Simulation summary

A Mo-on-Al substitution (Mo_Al) in ordered Ga0.5Al0.5Sb [P-4m2, no. 115] (ordered alloy) was studied in r2SCAN+rVV10, where its d_min(Mo–Sb), q = +1 equals 2.67 Å, its displacement of Mo from the lattice site in charge state +1 equals 0.06 Å, its d_min(Mo–Sb), q = -1 equals 2.62 Å and its displacement of Mo from the lattice site in charge state -1 equals 0.03 Å.